Task: estimate the r2SCAN result for ordered CdSe₀.₅Te₀.₅ in R3m (-1% [0001] uniaxial strain).
Answer: strain energy per atom 0.627 meV/atom and longitudinal stress in uniaxial tension (+) or compression (−) -0.543 GPa

Q: What does MACE-MPA-0 (machine-learned potential) give for AlCuNiZr in F-43m (+0.75% equibiaxial strain in (001))?
A: The strain energy per atom is 0.816 meV/atom and the avg. in-plane stress (+ = tension) is 1.187 GPa.